the reaction CH3CH* + O* → CH2CH* + OH* on Rh(100)
functional: harmonic transition-state theory on optB88-vdW//rev-vdW-DF2
remark: the same calculation in rev-vdW-DF2 missed its lab check on barriers; a lower path, on which other bonds change too, may exist
log10 of the forward reaction rate per site in s⁻¹ at unit coverages and 200 °C: 1.7
log10 of the forward reaction rate per site in s⁻¹ at unit coverages and 300 °C: 3.5
log10 of the forward reaction rate per site in s⁻¹ at unit coverages and 400 °C: 4.8
log10 of the reverse reaction rate per site in s⁻¹ at unit coverages and 300 °C: 1.6

the reaction Ir(CH2CHCHCH2)(Cp)* → Ir(CH2CHCCH2)(Cp)* + H* on Ir(111) precovered with 1.9 (Cp) per nm², 1.61 nm² cell
functional: harmonic transition-state theory on r2SCAN+rVV10//rev-vdW-DF2
remark: the same calculation in rev-vdW-DF2 missed its lab check on clean surfaces' barriers; the layer has a lower arrangement that the search missed; may be too fast, as any rise to the separated fragments isn't counted
log10 of the rate constant of the forward reaction in s⁻¹ at 200 °C: 11.8
log10 of the rate constant of the forward reaction in s⁻¹ at 300 °C: 12.0
log10 of the rate constant of the forward reaction in s⁻¹ at 400 °C: 12.1